Calculated properties

Task: estimate the LDA result for tetragonal B2NP (P-4m2) (-0.5% [001] uniaxial strain).
Answer: volume 8.5 Å³ per atom

Q: What does PBEsol give for tetragonal Na-Sn compound NaSn (P4/mmm) (in the NaBi lattice)?
A: The mean distance to the nearest neighbour is 3.387 Å and the mean distance from the Sn site to its 12 nearest neighbours is 3.401 Å.

Q: What does PBEsol give for tetragonal In (I4/mmm)?
A: The bulk modulus is 44 GPa.
Experimentally, In (I4/mmm) has a bulk modulus of 41.1 GPa (tetragonal, 298 K).

Task: estimate the WC result for rhombohedral calcium nitride (Ca2N) (R-3m).
Answer: density of states within about 0.2 eV of the Fermi level 0.298 states/eV per atom and mean Fermi velocity 4.608 10⁵ m/s

Task: estimate the PBEsol result for CsCl-type YMg (+2.4% [110] uniaxial strain, lateral dimensions fixed).
Answer: density of states within about 0.2 eV of the Fermi level 1.253 states/eV per atom, mean Fermi velocity 2.914 10⁵ m/s, Drude plasma energy (mean over directions) 3.803 eV, resistivity times mean free path, ρλ (mean over directions) 11.39 10⁻¹⁶ Ω m², energy relative to the unstrained cell 4.178 meV/atom and uniaxial stress, positive in tension 2.024 GPa

Q: What does SCAN give for tetragonal ordered Na0.5Li0.5Br (P4/mmm) (remark: doubtful: it includes the strain energy of another functional's geometry)?
A: The energy of mixing from NaBr and LiBr in the Fm-3m structure is 22.12 meV/atom.

Q: What does PBEsol give for zinc-blende ZnS (F-43m) ((001) biaxial strain, ε = +2%)?
A: The density is 4.164 g/cm³, the mean distance to the nearest neighbour is 2.329 Å, the shortest distance from S to its first shell of neighbours is 2.329 Å and the longest distance from S to its first shell of neighbours is 2.329 Å.
When unstrained ZnS (cubic, F-43m) is measured, the density is 4.079 g/cm³ (single crystal, 302 K).

Task: estimate the PET-MAD-S 1.6 (machine-learned potential) result for tetragonal Al2InBN4 (P-42m) (+2% [001] uniaxial strain).
Answer: energy relative to the unstrained cell 2.892 meV/atom and uniaxial stress, positive in tension 4.647 GPa

Task: estimate the PBEsol result for gray tin (Sn).
Answer: Poisson's ratio (Hill average) 0.279, longitudinal speed of sound in a polycrystal 3.530 km/s, transverse speed of sound in a polycrystal 1.954 km/s and elastic Debye temperature 198.3 K
As measured, Sn (Fd-3m) has a Debye temperature of 210 K (gray, calorimetric, low-temperature limit). As measured, Sn (I41/amd) has a Poisson's ratio of 0.33 (293 K, annealed). As measured, Sn (phase not stated) has a longitudinal speed of sound of 3.32 km/s (plate (bulk) velocity). As measured, Sn (β-Sn (white), I41/amd) has a transverse speed of sound of 1650 m/s (293 K).

Task: estimate the PBE+rVV10L result for rhombohedral ordered GeS0.5Te0.5 (R3m).
Answer: hole mass (harmonic mean over directions) 0.213 m_e

Task: estimate the PBEsol result for B2 TlCa.
Answer: bulk modulus 37 GPa

Task: estimate the PBE+D3(BJ) result for tetragonal gallium aluminum phosphide (Ga2AlP3) (I-4m2).
Answer: hole mass (harmonic mean over directions) 0.255 m_e

Q: What does PBE give for ZB InP (-2.25% [001] uniaxial strain)?
A: The calculated smallest direct gap is 0.601 eV.
In experiments on unstrained InP (cubic (-43m), F-43m), the band gap is 1.35 eV.

Task: estimate the SevenNet-0 (machine-learned potential) result for B1 HfN ((001) biaxial strain, ε = +2%) (remark: without LO-TO splitting).
Answer: highest zone-center phonon frequency 368 cm⁻¹

Q: What does PBEsol give for rhombohedral sodium indium oxide (NaInO2) (R-3m) (-2.25% [0001] uniaxial strain)?
A: The bulk modulus is 106 GPa.

Task: estimate the r2SCAN+rVV10 result for HfSnS4 (I-4) (remark: doubtful: it includes the strain energy of another functional's geometry).
Answer: formation energy -0.97 eV per atom

Task: estimate the r2SCAN result for face-centered cubic Ti.
Answer: resistivity at 300 K 39.7 μΩ cm
Experimentally, Ti (P63/mmc) has a resistivity of 43 μΩ cm (295 K, bulk pure metal).

Task: estimate the PET-OMAD-S (machine-learned potential) result for CrB-type TaB (remark: without LO-TO splitting).
Answer: highest zone-center phonon frequency 604 cm⁻¹

Task: estimate the PBEsol result for delta-SnAu (+1.6% biaxial strain parallel to (11-20), zero out-of-plane strain).
Answer: electron-phonon coupling constant λ 0.510 and electrons' mean free path at 300 K 10.00 nm

Task: estimate the SevenNet-l3i5 (machine-learned potential) result for trigonal NbVCN (P3m1).
Answer: elastic constant C44 91.91 GPa, Poisson's ratio (Hill average) 0.357, longitudinal speed of sound in a polycrystal 8.145 km/s, transverse speed of sound in a polycrystal 3.840 km/s and elastic Debye temperature 593.7 K

Q: What does GW (G₀W₀@PBEsol) give for B3 AlP (at a pressure of 1.5 GPa)?
A: The calculated smallest direct gap is 4.254 eV.
Experimentally, AlP (zincblende, F-43m) at ambient pressure has a smallest direct gap of 3.62 eV (298 K).

Q: What does LDA give for 3C-SiC (F-43m) (-3% [001] uniaxial strain, lateral dimensions fixed) (remark: doubtful: the result may have an error that comes from the set-up or the analysis)?
A: The mean electron effective mass is 0.30 electron masses.
Experimentally, unstrained SiC (zincblende, F-43m) has an electron mass of 0.31 m_e.

Q: What does LDA give for cubic Co-Os-Al compound CoOs3Al4 (Im-3m)?
A: The volume is 12.7 Å³ per atom.

Q: What does PBEsol give for defect chalcopyrite Ga2ZnTe4 (remark: without LO-TO splitting)?
A: The highest zone-center phonon frequency is 214 cm⁻¹.